Computed values

Crystal  System  Functional  Remark  Result
gas-phase reaction Ga(NMe2)3 + H2S → Ga(NMe2)2(SH) + HNMe2  -  CCSD(T)//PBE0-D3(BJ)  not checked against measurements; the reactants first form a complex; the barrier from the reactants' complex may be much higher  one-step activation enthalpy at 298 K relative to the separated reactants -1.9 kJ mol⁻¹
gas-phase reaction CoCp(CO)2 + H2O → Co(OH)(CO)2 + CpH  -  ωB97M-V//PBE0-D3(BJ)  not checked against measurements; the products need a change of spin; the barrier from the reactants' complex may be much higher  one-step activation enthalpy at 298 K relative to the separated reactants 165.3 kJ mol⁻¹; G<sub>TS</sub> − ΣG(separated reactants) at 298 K and 1 bar, one step 208 kJ mol⁻¹; G<sub>TS</sub> − ΣG(separated reactants) at 500 K and 1 bar, one step 239 kJ mol⁻¹; G<sub>TS</sub> − ΣG(separated reactants) at 700 K and 1 bar, one step 269 kJ mol⁻¹
gas-phase reaction Ru(C2H5)Cp(CO) + SiH(OSiH3)3 → RuH(Si(OSiH3)3)(C2H5)Cp(CO)  second reactant: a molecular model of a hydride; surface modeled: silica  PBE0-D3(BJ)//ωB97X-D3(BJ)  not checked against measurements  enthalpy of activation at 298 K (singlet pathway, from separated reactants) 34.6 kJ mol⁻¹
gas-phase reaction B(NHMe)3 → BH(NHMe)2 + HN=CH2  -  r2SCAN-D4//PBE0-D3(BJ)  not checked against measurements  one-step activation enthalpy at 298 K 309.7 kJ mol⁻¹
formation of ZrCl<sub>3</sub> and CH<sub>3</sub>Cl from ZrCl<sub>4</sub> and CH<sub>3</sub> via gas-phase abstraction  -  PW6B95-D3(BJ)//ωB97X-D3(BJ)  the same calculation in ωB97M-V missed its lab check on activation energies; the saddle lies below the separated products  doublet TS enthalpy relative to isolated reactants (T = 298 K) 80.1 kJ mol⁻¹
the gas-phase reaction SiMeCl3 + H2O → SiMeCl2(OH) + HCl  -  CCSD(T)//PBE0-D3(BJ)  not checked against measurements; the barrier from the reactants' complex may be much higher  one-step activation enthalpy at 298 K relative to the separated reactants 84.1 kJ mol⁻¹
gas-phase reaction Bi(OiPr)3 → Bi(OH)(OiPr)2 + propene  -  r2SCAN-D4//PBE0-D3(BJ)  not checked against measurements  one-step activation enthalpy at 298 K 223.0 kJ mol⁻¹
the gas-phase reaction Ru(EtCp)2 + HF → Ru(EtCp)F + EtCpH  -  CCSD(T)//PBE0-D3(BJ)  not checked against measurements; the saddle lies below the separated products; the barrier from the reactants' complex may be much higher  one-step activation enthalpy at 298 K relative to the separated reactants 187.6 kJ mol⁻¹
gas-phase addition of HCl to WOCl<sub>4</sub> to form W(OH)Cl<sub>5</sub>  -  PBE0-D3(BJ)//ωB97X-D3(BJ)  not checked against measurements  enthalpy of activation at 298 K (singlet pathway, from separated reactants) 75.5 kJ mol⁻¹
gas-phase reaction Al(CH2CHCH2)(CH3)2 → Al(CH2CHCH)(CH3) + CH4  -  r2SCAN+rVV10//PBE0-D3(BJ)  the same calculation in ωB97M-V missed its lab check on main-group barriers  ΔH‡(298 K), single step 193.0 kJ mol⁻¹
the gas-phase reaction SiF(CH3)3 → Si(CH2)(CH3)2 + HF  -  rev-vdW-DF2//PBE0-D3(BJ)  the same calculation in ωB97M-V missed its lab check on main-group barriers; the saddle lies below the separated products  ΔH‡(298 K), single step 311.6 kJ mol⁻¹
gas-phase reaction MoO2I2 + H2 → MoO2HI + HI  -  ωB97M-V  not checked against measurements  one-step activation enthalpy at 298 K relative to the separated reactants 145.9 kJ mol⁻¹; G<sub>TS</sub> − ΣG(separated reactants) at 298 K and 1 bar, one step 178 kJ mol⁻¹; G<sub>TS</sub> − ΣG(separated reactants) at 500 K and 1 bar, one step 201 kJ mol⁻¹; G<sub>TS</sub> − ΣG(separated reactants) at 700 K and 1 bar, one step 224 kJ mol⁻¹; entropy of the transition state relative to the separated reactants at 298 K and 1 bar, single step -106 J/(mol K)